Compound & Space group & Case & Functional & Remark & Result \\
\hline
W & Pm-3n & A15 structure, in tension along [110], other stresses relaxed & r²SCAN & - & transverse strain ε_[001] under an applied tensile strain of 1% -0.1 %; transverse strain ε_[001] under an applied tensile strain of 2.5% -0.3 %; transverse strain ε_[001] under an applied tensile strain of 5% -0.6 %; transverse strain ε_[001] under an applied tensile strain of 7.5% -0.9 %; transverse strain ε_[001] under an applied tensile strain of 10% -1.3 %; transverse strain ε_[001] under an applied tensile strain of 12.5% -1.7 % \\
CaO & Fm-3m & in tension along [111], other stresses relaxed & r²SCAN & - & transverse strain ε_[1$\bar{1}$0] under an applied tensile strain of 15% -1.8 %; transverse strain ε_[1$\bar{1}$0] under an applied tensile strain of 17.5% -1.9 % \\
cubic ruthenium monosilicide & Pm$\bar{3}$m & under uniaxial compression along [111], all other stress components relaxed & r²SCAN & past the first instability in r2SCAN & transverse strain perpendicular to the loading direction and to [1$\bar{1}$0] at 24% compressive strain 9.2 %; transverse strain perpendicular to the loading direction and to [1$\bar{1}$0] at 26% compressive strain 10.4 %; transverse strain perpendicular to the loading direction and to [1$\bar{1}$0] at 28% compressive strain 11.7 %; transverse strain perpendicular to the loading direction and to [1$\bar{1}$0] at 30% compressive strain 13.2 % \\
cubic CuBe & Pm$\bar{3}$m & [111] tensile deformation with full transverse and shear relaxation & r²SCAN & past the first instability in r2SCAN & lateral strain normal to both the tensile axis and [1$\bar{1}$0] at 27.5% elongation -5.1 %; lateral strain normal to both the tensile axis and [1$\bar{1}$0] at 30% elongation -5.7 % \\
molybdenum & Im$\bar{3}$m & ordered P-for-Mo substitution (1 per 16 Mo sites), uncharged Mo$_{15}$P ordered cell, symmetry Pm-3m, pulled along [100] under uniaxial stress & r²SCAN & - & transverse strain ε_[010] under an applied tensile strain of 1% -0.3 %; transverse strain ε_[010] under an applied tensile strain of 2.5% -0.7 %; transverse strain ε_[010] under an applied tensile strain of 5% -1.4 %; transverse strain ε_[010] under an applied tensile strain of 7.5% -2.2 %; transverse strain ε_[010] under an applied tensile strain of 10% -2.9 %; transverse strain ε_[010] under an applied tensile strain of 12.5% -3.7 % \\
cubic vanadium carbide & Fm$\bar{3}$m & [111] tensile deformation with full transverse and shear relaxation & r²SCAN & run without spin, though a magnetic state lies lower at the highest stress; past the first instability in r2SCAN & lateral strain normal to both the tensile axis and [1$\bar{1}$0] at 25% elongation -5.0 %; lateral strain normal to both the tensile axis and [1$\bar{1}$0] at 27.5% elongation -5.6 %; lateral strain normal to both the tensile axis and [1$\bar{1}$0] at 30% elongation -6.1 %; lateral strain normal to both the tensile axis and [1$\bar{1}$0] at 32.5% elongation -6.7 %; lateral strain normal to both the tensile axis and [1$\bar{1}$0] at 35% elongation -7.5 %; lateral strain normal to both the tensile axis and [1$\bar{1}$0] at 37.5% elongation -8.2 % \\
cubic cadmium telluride & F$\bar{4}$3m & under uniaxial compression along [110], all other stress components relaxed & r²SCAN & past the first instability in r2SCAN & transverse strain perpendicular to the loading direction and to [001] at 12% compressive strain 0.5 %; transverse strain perpendicular to the loading direction and to [001] at 14% compressive strain 0.6 %; transverse strain perpendicular to the loading direction and to [001] at 16% compressive strain 0.8 %; transverse strain perpendicular to the loading direction and to [001] at 18% compressive strain 1.0 %; transverse strain perpendicular to the loading direction and to [001] at 20% compressive strain 1.4 %; transverse strain perpendicular to the loading direction and to [001] at 22% compressive strain 2.0 % \\
hexagonal beryllium & P6$_3$/mmc & [10$\bar{1}$0] tensile deformation with full transverse and shear relaxation & r²SCAN & - & lateral strain normal to both the tensile axis and [$\bar{1}$2$\bar{1}$0] at 15% elongation -1.2 %; lateral strain normal to both the tensile axis and [$\bar{1}$2$\bar{1}$0] at 17.5% elongation -1.4 %; lateral strain normal to both the tensile axis and [$\bar{1}$2$\bar{1}$0] at 20% elongation -1.6 %; lateral strain normal to both the tensile axis and [$\bar{1}$2$\bar{1}$0] at 22.5% elongation -1.8 %; lateral strain normal to both the tensile axis and [$\bar{1}$2$\bar{1}$0] at 25% elongation -2.0 %; lateral strain normal to both the tensile axis and [$\bar{1}$2$\bar{1}$0] at 27.5% elongation -2.3 % \\
cubic zirconium nitride & Fm$\bar{3}$m & [111] tensile test at a constant confining pressure of 8 GPa, other stresses relaxed, stress and strain measured from the hydrostatically compressed state & r²SCAN & - & lateral strain normal to both the tensile axis and [1$\bar{1}$0] at 15% elongation -3.5 %; lateral strain normal to both the tensile axis and [1$\bar{1}$0] at 17.5% elongation -3.8 %; lateral strain normal to both the tensile axis and [1$\bar{1}$0] at 20% elongation -4.1 % \\